Calculated properties

- Cd5HgSe4Te2 (space group P3m1, no. 156), +4.5% strain along [11-20], no Poisson relaxation: rev-vdW-DF2 energy difference ΔE with respect to the unstrained lattice 10.90 meV/atom, uniaxial stress (tension positive) 2.370 GPa
- In3Al2N2P3 (space group R3m), +2.4% uniaxial strain along [1-100], other dimensions held: DFT (r2SCAN) energy difference ΔE with respect to the unstrained lattice 5.287 meV/atom, uniaxial stress (tension positive) 3.683 GPa
- SiC (space group Imm2, no. 44), biaxially strained by +1.6% in the (100) plane: PET-OMat-S (machine-learned potential) energy difference ΔE with respect to the unstrained lattice 8.515 meV/atom, mean in-plane stress (negative in compression) 7.663 GPa
- In2GaP3 (space group P3m1, no. 156), biaxially strained by -1.5% in the (0001) plane: PET-OMat-S (machine-learned potential) energy difference ΔE with respect to the unstrained lattice 4.795 meV/atom, mean in-plane stress (negative in compression) -2.135 GPa
- Sc3NiCu2 (space group Cmmm, no. 65), (001) plane strained biaxially by +3%, remaining dimensions unchanged: DFT (PBEsol) (remark: doubtful: two programs disagree under PBEsol) energy difference ΔE with respect to the unstrained lattice 19.73 meV/atom
- WC-type ZrTe, biaxially strained by +1.6% in the (10-10) plane: PET-OMat-S (machine-learned potential) energy difference ΔE with respect to the unstrained lattice 7.615 meV/atom, mean in-plane stress (negative in compression) 3.135 GPa
- ilmenite-type ZnTiO3, biaxially strained by +2.4% in the (0001) plane: LDA+U energy difference ΔE with respect to the unstrained lattice 15.18 meV/atom, mean in-plane stress (negative in compression) 9.858 GPa
- ordered Mg0.125Zn0.875O (space group P3m1, no. 156), biaxially strained by +1.5% in the (0001) plane: MACE-MPA-0 (machine-learned potential) energy difference ΔE with respect to the unstrained lattice 3.536 meV/atom, mean in-plane stress (negative in compression) 2.990 GPa